First-principles data

formula & space group & functional & plasma frequency [eV] & rms Fermi velocity [×10⁵ m/s] & resistivity times mean free path [×10⁻¹⁶ Ω m²] & lowest plasma frequency [eV] & highest plasma frequency [eV] & resistivity times mean free path along best axis [×10⁻¹⁶ Ω m²] \\
\hline
orthorhombic Sr-Ce-Zn compound SrCeZn$_{4}$ & Imm2, No. 44 & r²SCAN & 3.08 & 3.19 & 19.4 & 2.77 & 3.44 & 17.2 \\